{"formula": "isolated system of one neutral neon atom and one neutral iodine atom", "case": "pair energy minus the sum of the isolated-atom energies, lowest state found", "xc": "scalar-relativistic LDA", "remark": "not checked against measurements", "potential energy of interaction with the atoms 1.1 Å apart [eV]": 56.01, "potential energy of interaction with the atoms 1.2 Å apart [eV]": 36.02, "potential energy of interaction with the atoms 1.3 Å apart [eV]": 23.73, "potential energy of interaction with the atoms 1.4 Å apart [eV]": 16.00, "potential energy of interaction with the atoms 1.5 Å apart [eV]": 10.99, "potential energy of interaction with the atoms 1.6 Å apart [eV]": 7.613}
{"formula": "non-crystalline InGaZnO₄ formed by cooling at 270 kelvin per picosecond", "case": "O atom (bonded to 1 In, 1 Ga and 1 Zn; 3.85 Å from the defect) at interstitial H (charge +1; as a hydroxyl; nearest metals Ga at 2.3 Å, In at 2.5 Å, Ga at 2.5 Å, Zn at 2.6 Å and Ga at 2.7 Å)", "xc": "LAK on r2SCAN geometries", "remark": "such values missed their lab check; a learned potential made the glass", "electric quadrupole coupling constant C_Q of the O-17 nucleus [MHz]": 5.80}
{"formula": "SiH₃ on bare NiSi(010), Miller indices referred to the Pnma cell with b as the short axis", "case": "coverage 0.89 per nm², reacted: split into SiH2 (on Ni and Si) and H (on Si), 1 Si-H bond opened", "xc": "r2SCAN+rVV10", "remark": "not checked against measurements; the thin slab distorts; the surface is metastable, as it has a lower form; other products may be lower", "adsorption energy of the reacted state relative to the gas-phase molecule (negative if exothermic) [eV]": -3.50}
{"formula": "aqueous-phase scission of the silicon–oxygen bond in Si(OSiH₃)₃-OSiH₃ (a molecular model for SiO₂) by the F⁻ ion", "case": "3 additional explicit H₂O, etchant at 1 mol L⁻¹, associative reaction path", "xc": "r2SCAN-D4/SMD//B3LYP-D4", "remark": "this method missed its lab check; the change with temperature is unreliable", "per-bond log10 TST rate (rate in s⁻¹) for 1 M etchant at T = 80 °C": 0.0}
{"formula": "gaseous AlF(NH2)2", "case": "name: diamidofluoroaluminium", "xc": "B2GP-PLYP-D3(BJ)//ωB97X-D3(BJ)", "remark": "not checked against measurements; the ion is at best metastable", "adiabatic electron affinity (AEA) [eV]": -0.24, "vertical detachment energy of the anion [eV]": 0.66}
{"formula": "PbTaSe₂ (lead tantalum selenide)", "sg": "P-6m2, #187", "case": "r2SCAN-relaxed structure", "xc": "r2SCAN + SOC + Boltzmann transport with a constant mean free path", "remark": "not checked against measurements; the lattice has imaginary phonons at 295 K in one or more functionals", "transverse Lorentz-force magnetoresistance Δρ/ρ (mean over three axes, B × MFP = 100 T nm) [%]": 0.96, "transverse Lorentz-force magnetoresistance Δρ/ρ (mean over three axes, B × MFP = 1000 T nm) [%]": 20, "longitudinal Lorentz-force magnetoresistance Δρ/ρ_0 (three-axis mean, B × mean free path = 100 T nm) [%]": 0.30, "longitudinal Lorentz-force magnetoresistance Δρ/ρ_0 (three-axis mean, B × mean free path = 1000 T nm) [%]": 3.3}
{"formula": "HfN", "sg": "Fm-3m", "case": "O trapped at a vacancy of N, O next to 6 Hf, including the vacancy's formation, O taken from O2 gas, removed N referred to the pure element", "xc": "r²SCAN", "remark": "not checked against measurements", "solution energy E_sol excluding zero-point energy [eV]": -0.92, "ZPE-corrected solution energy [eV]": -0.90}
{"formula": "SiBCN glass (H atomic fraction 8%, model stoichiometry Si₂₈B₂₄N₅₄C₈H₁₀)", "case": "one N2 molecule", "xc": "transition-state theory on PBE0-D3(BJ) on r2SCAN+rVV10 geometries", "remark": "not checked against measurements; the glass is a bond-switching model; for the intact gas, which may also react with the glass; uncertain by an order of magnitude or more; a real film may be far more permeable; in some cells what the saddle joins is unconfirmed, or the top is approximate, as no saddle converged, or counted from a lower form of the glass", "log₁₀[P/(mol m⁻¹ s⁻¹ Pa⁻¹)] for the dilute gas at 25 °C, 5-cell median": -37.2, "log₁₀[P/(mol m⁻¹ s⁻¹ Pa⁻¹)] for the dilute gas at 200 °C, 5-cell median": -29.2, "log₁₀[P/(mol m⁻¹ s⁻¹ Pa⁻¹)] for the dilute gas at 400 °C, 5-cell median": -25.0}
{"formula": "loss of one Br atom from adsorbed AlBr₂Cl to the surface, forming AlBrCl* and Br*, on Al-terminated Al₃Ta(110)", "xc": "harmonic transition-state theory on RPBE//rev-vdW-DF2", "log10 of the forward rate constant in s⁻¹ at 200 °C": 9.2, "log10 of the forward rate constant in s⁻¹ at 300 °C": 9.9, "log10 of the forward rate constant in s⁻¹ at 400 °C": 10.3, "log10 of the reverse rate coefficient in s⁻¹ per surface site at 300 °C, for unit coverages of the reacting species": 11.4, "log10 of the reactive sticking coefficient at 300 °C": 0.0}
{"formula": "SiN:H (amorphous, H content 20 at.%, model Si₄₄N₆₂H₂₆)", "case": "reaction Si-N + NH3 → Si-NH2 + H-N of one molecule with one Si-N bond, at one 1.79 Å bond picked for a low transition state and for a low product, with the attacked Si bonded to 1 H and 3 N, and the leaving N to 1 H and 2 Si at angles of 109° and 136° to the bond", "xc": "r2SCAN+rVV10", "remark": "not checked against measurements; the glass is a bond-switching model; includes a lasting rearrangement of the glass", "ΔE(free molecule + empty glass → pre-reaction complex) [eV]": -0.51}
{"formula": "the aqueous cleavage of the Si-N bond of SiH2(NH2)-NHSiH3 (a cluster model of hydrogen-rich nitride or polysilazane) by acid hydrolysis with H3O⁺", "case": "3 further explicit waters, etchant at 1 mol/L, associative path", "xc": "ωB97M-V/SMD//B3LYP-D4", "remark": "this method missed its lab check", "relative Gibbs energy of the pre-reactive complex (25 °C, separated reactants as zero) [kJ/mol]": -7.5, "free energy of intermediate 1 (adduct) at 25 °C with respect to the separated reactants [kJ/mol]": -18.9, "Gibbs free energy change from the separated reactants to the second intermediate, an adduct, at 25 °C [kJ/mol]": -6.0, "Gibbs energy ΔG of transition state 3 (hydrogen transfer step) with respect to infinitely separated reactants at 25 °C [kJ/mol]": 2.2, "G_rel of the 3rd intermediate (adduct, T = 25 °C, zero at isolated reactants) [kJ/mol]": -47.5, "Gibbs free energy of the product complex relative to the separated reactants at 25 °C [kJ/mol]": -59.3}
{"formula": "Nb(110) with 3.3 F per nm² on its terrace", "case": "etch step *NbO + *F → NbOF(g) (the Nb is an adatom, and takes F from the terrace), 1.23 nm² cell", "xc": "rev-vdW-DF2//r2SCAN+rVV10", "remark": "not checked against measurements; the open-shell product is less sure", "E_des of the gaseous product [eV]": 4.80, "desorption energy of the gaseous product from its lowest adsorbed form found [eV]": 5.22}
{"formula": "polar Pca2₁ phase of ZrO₂ with 3.12 cat.% La and 3.12 cat.% Ta", "case": "stress-free, single Zr₃₀LaTaO₆₄ special quasirandom structure, collective polarization reversal through the nonpolar tetragonal intermediate", "xc": "HSE06 on r2SCAN+rVV10 geometries", "remark": "not checked against measurements", "energy barrier for polarization reversal [meV per formula unit]": 37.4}
{"formula": "ferroelectric orthorhombic hafnium(IV) oxide", "case": "Hf monovacancy, spin-polarized, total moment 1 μB at charge state -3 and 0 μB at charge state -4, not the lowest-energy structure but a metastable one at charge state -4", "xc": "HISS", "remark": "one charge is never the lowest (negative U)", "mass-weighted displacement ΔQ between charge states -3 and -4 [amu^½ Å]": 3.69, "largest atomic displacement between the -3 and -4 charge states [Å]": 0.27}
{"formula": "one Cs atom on free-standing monolayer h-BN with a single B vacancy", "xc": "r2SCAN+rVV10", "remark": "this method missed its lab check", "depth of the deepest binding site below the free-atom energy (positive if bound) [eV]": 4.29, "transition-state energy relative to the isolated atom, for passage through the sheet [eV]": 3.81, "E_f at the lowest-energy site (μ_Cs = bulk Cs) [eV]": -3.51, "relative energy of the pass-through transition state (zero: Cs atom in its bulk) [eV]": 4.59, "energy at the most stable site relative to an adatom on the pristine sheet [eV]": -4.01, "energy at the top of the pass-through path measured from the adatom state on the pristine monolayer [eV]": 4.09}
{"formula": "zircon-type ZrSiO₄", "case": "pair made of an O monovacancy and H in an interstitial position, charge -1, C1 symmetry, local vibrational mode: the 2nd highest of 2", "xc": "RPBE at r2SCAN's lattice", "remark": "may lie within the host's longitudinal optical band", "harm. freq. [cm-1]": 1096}